Computed values

Q: What does r²SCAN+rVV10//rev-vdW-DF2 give for cyclo[CCH₂CH₂CHCCH₂CHCH]* → cyclo[CCH₂CHCHCCH₂CHCH]* + H* on Rh(100) (remark: the same calculation in rev-vdW-DF2 missed its lab check)?
A: The activation energy from the adsorbed reactant is 0.35 eV.

Q: What does r2SCAN give for an O atom (bonded to 3 In; to 3 In and 1 Ga without the defect; 2.32 Å from the defect) at an O vacancy with one H 3.0 Å away (charge +1; as H on metal; the missing O was bonded to 2 In and 2 Ga; the metals nearest to the vacant site are In at 2.2 Å, Ga at 2.4 Å, Ga at 2.4 Å, In at 2.8 Å and Ga at 3.4 Å) in amorphous In-Ga-O with In:Ga = 1:1 (remark: not checked against measurements; a learned potential made the glass; without the cell's charged background, about 0.2 eV higher per unit of positive charge; with the core hole its sign may differ)?
A: The O 1s binding energy shift in the initial-state approximation, relative to the O mean in the pristine film is 0.04 eV and the initial-state oxygen 1s core-electron binding energy minus that of the same atom without the defect is -0.12 eV.

Task: estimate the r²SCAN molecular dynamics result for the recoil ejection of TiH from the surface of bare TiN(100) + 11.2 H/nm² (kick along the outward normal to the group TiH as a whole, which has 4 Ti-N and 1 Ti-H bonds to the surface and whose Ti lies 2.67 Å below the highest atom, 0.71 nm² cell at 0 K, one trajectory after a recoil of 8.857 eV).
Answer: TiH center-of-mass kinetic energy along the surface normal at 107.63 fs 0.74 eV, TiH center-of-mass kinetic energy along the surface normal at 139.13 fs 0.52 eV, TiH center-of-mass kinetic energy along the surface normal at 176.63 fs 0.41 eV and TiH center-of-mass kinetic energy along the surface normal at 218.63 fs 0.32 eV

Q: What does HSE06 give for tantalum at the silicon position (Ta_Si) in zinc blende SiGe in F-43m (an ordered alloy, charge 0, spin 1/2, about D2d symmetry, nucleus: Ge with 4 Si at 2.40 Å, 8.21 Å from the atom with the most spin, mean of 8 alike) (remark: the isotropic part lacks core polarization)?
A: The ⁷³Ge isotropic HF parameter a is -0.50 MHz and the b(⁷³Ge) (hyperfine tensor with A∥ = a + 2b) is -0.02 MHz.